Ru(hfac)2 adsorbed on Ru(0001), hfac: hexafluoroacetylacetonate | rev-vdW-DF2 | longest C-F bond length within the adsorbate: 1.38 Å
diamond cubic Si (space group Fd-3m), vacant Si lattice site, q = +2, defect density 1×10²⁰ cm⁻³, without phonon-carrier scattering | PBEsol (partly with r²SCAN force constants) + T-matrix and Boltzmann transport (remark: the same calculation in r2SCAN missed its lab check on dopants that give free carriers; the change in the bonds probably reaches beyond the atoms calculated; from a small supercell, whose images affect the defect strongly; a lower structure may have been missed; this charge state may not be the stable one; rough, as an atom is too loosely held to be harmonic; sensitive to a small gap between the defect's levels) | mean phonon-defect scattering rate (1 THz): 2.9 ns⁻¹ | mean phonon-defect scattering rate (1.5 THz): 39 ns⁻¹ | mean phonon-defect scattering rate (2 THz): 630 ns⁻¹ | mean phonon-defect scattering rate (3 THz): 190 ns⁻¹ | mean phonon-defect scattering rate (4 THz): 170 ns⁻¹ | mean phonon-defect scattering rate (6 THz): 130 ns⁻¹
the gas-phase reaction TeH(NEtMe) → TeH(NHMe) + C2H4 | transition-state theory on r²SCAN-D4//PBE0-D3(BJ) (remark: not checked against measurements) | log10 of the high-pressure rate constant in s⁻¹ (200 °C): -12.6 | log10 of the high-pressure rate constant in s⁻¹ (300 °C): -8.0 | log10 of the high-pressure rate constant in s⁻¹ (400 °C): -4.8
amorphous indium zinc oxide with an atomic In:Zn ratio of 1:3, O atom (bonded to 3 Zn; to 4 Zn without the defect; 1.67 Å from the defect) at interstitial H (charge -1; as a hydroxyl; nearest metals Zn at 2.3 Å, Zn at 2.4 Å, Zn at 2.5 Å, Zn at 2.7 Å and Zn at 2.9 Å) | LAK on r²SCAN geometries (remark: such values missed their lab check; a learned potential made the glass; it may ionize in a larger cell; metals trap two of the electrons, and in HSE06 such forms are almost never as stable as charge +1; includes a lasting rearrangement of the glass) | quadrupole coupling C_Q of ¹⁷O: 2.27 MHz
gas-phase reaction TeH(iBu) → TeH2 + Me2C=CH2 | PBE0-D3(BJ) (remark: not checked against measurements) | activation enthalpy at 298 K (one step): 205.5 kJ/mol | activation entropy at 298 K and 1 bar (one step): 39 J/(mol K)
the gas-phase dissociative ionization e⁻ + Ir(Me-amd)(CO) → Ir(CO) + Me-amd⁺ (rearranged) + 2 e⁻, Me-amd: N,N'-dimethylacetamidinato | ωB97M-V//ωB97X-D3(BJ) (remark: not checked against measurements) | thermochemical threshold energy at 0 K: 11.62 eV
H⁻ + BH(CF<sub>3</sub>) dissociation channel of isolated BH<sub>2</sub>(CF<sub>3</sub>)⁻ | ωB97M-V//ωB97X-D3(BJ) (remark: not checked against measurements) | dissociation energy at 0 K: 4.79 eV
TMS-functionalized α-cristobalite SiO<sub>2</sub>(101) with 2.4 O-TMS and 2.4 OH per nm², Ta atom (bonded to 5 Cl, and to O of the surface) of intact adsorbed TaCl5, 0.61 nm⁻² coverage | r²SCAN on r²SCAN+rVV10 geometries (remark: one of several forms of this termination) | Bader charge of Ta (ground state): 2.55 e
Al_6 cluster on the clean InP(110) surface | r²SCAN+rVV10 (remark: this method missed its lab check; reactions weren't searched for, so a lower one may exist) | energy of a form that breaks surface bonds, relative to the lowest intact form: -0.28 eV
non-crystalline In–Ga–Zn oxide with [In]:[Ga]:[Zn] = 1:3:6, O atom (bonded to 1 Ga and 2 Zn; 2.47 Å from the defect) at an O vacancy holding two H (charge 0; as two H on metals; the missing O was bonded to 1 In, 1 Ga and 2 Zn; nearest metals Ga at 1.8 Å, Zn at 1.8 Å, Zn at 2.5 Å, In at 2.9 Å and Zn at 3.5 Å) | r2SCAN (remark: such values missed their lab check; a learned potential made the glass; includes a lasting rearrangement of the glass) | quadrupole coupling C_Q of ¹⁷O: 5.57 MHz | field-gradient asymmetry η: 0.31
reduced-density amorphous InGaZnO<sub>4</sub> (ρ = 5.53 g cm⁻³), Ga atom (with a share of the trapped electrons; neighbours O at 1.92, 1.92 and 1.96 Å; nearest metal Zn at 2.51 Å; 1.74 Å from the defect) at an O vacancy (charge 0; the missing O was bonded to 1 In, 2 Ga and 1 Zn; nearest metals Zn at 1.5 Å, Ga at 1.7 Å, Ga at 2.3 Å, In at 2.4 Å and Ga at 3.7 Å) | r2SCAN (remark: a learned potential made the glass) | gain of s electrons in the atom's sphere (relative to the same atom without the defect): 0.10
clean NiSi(010) (Pnma setting, b the shortest axis), Cl atom (bonded to Si of the surface; one of 3 alike) of reacted InCl3 (split into In (on Ni) and 3 × Cl (on Si)), 0.89 nm⁻² coverage | r²SCAN on r²SCAN+rVV10 geometries (remark: the thin slab distorts; the surface is metastable, as it has a lower form; other products may be lower) | Bader charge of Cl (ground state): -0.75 e | Bader charge of Cl (with the core hole, counting its charge): -0.10 e | adsorbate's gain of Bader electrons with the core hole (which overstates the charge transfer): 0.48 | range of the initial-state Cl 2p3/2 shifts over the like atoms (highest less lowest): 0.37 eV